{"compound": "Sc3Y2GaN6", "space_group": "R3", "method": "DFT (PBEsol)", "volume [Å³ per atom]": 14}
{"compound": "trigonal InGaSb2", "space_group": "P3m1", "system": "uniaxially strained by -2% along [11-20]", "method": "PET-OMAD-S (machine-learned potential)", "volume [Å³ per atom]": 31}